FeBeF₅ in #15 by r2SCAN+U → magnetization M 0.0 μB per atom
(C₄H₈O₂)(C₂Cl₂) in #12 by r2SCAN+D4 → average volume per atom 11 Å3/atom
NaBa2ReO6 in C2/m by DFT-PBE → magnetization M 0.0 μB per atom
Ni₅Bi₂O₁₂ in #12 by r2SCAN+rVV10 → calculated band gap 0.3 eV
Ni₃W₃BP₂ in #174 by DFT-r2SCAN → formation energy -0.3 eV per atom
LiNbO2 in P63/mmc by DFT-HSE06 → calculated band gap 2.4 eV
α-GaGeTe by DFT-PBE → ρ 4.81 g/cc, energy relative to competing phases 1 meV atom⁻¹, atomization energy per atom 3.17 eV per atom [expt.: density 5.3 g/cm³ (rhombohedral, directly measured, below X-ray density)]
ordered Ga₀.₂Al₀.₈As in #9 by r2SCAN+rVV10 → formation energy -0.6 eV per atom